Calculated properties

With r²SCAN, we obtain for an O atom (of a hydroxyl; neighbours Ga at 2.04 Å (which has 5 O), In at 2.19 Å (6 O), In at 2.27 Å (4 O); H at 0.983 Å; 0.98 Å from the defect) at interstitial H (charge -1; as a hydroxyl; nearest metals Ga at 2.5 Å, Ga at 2.6 Å, Ga at 2.6 Å, In at 2.8 Å and In at 2.8 Å) in amorphous In-Ga-Zn oxide (In:Ga:Zn = 3:2:1) (remark: not checked against measurements; a learned potential made the glass; it may ionize in a larger cell; metals trap two of the electrons, and in HSE06 such forms are almost never as stable as charge +1; includes a lasting rearrangement of the glass; without the cell's charged background, about 0.2 eV higher per unit of positive charge; with the core hole its sign may differ) an O 1s XPS binding energy shift (initial-state approximation) referenced to the mean of all O sites in the defect-free film of 1.20 eV and an initial-state O 1s core-level binding energy shift relative to the same atom in the defect-free structure of 1.28 eV.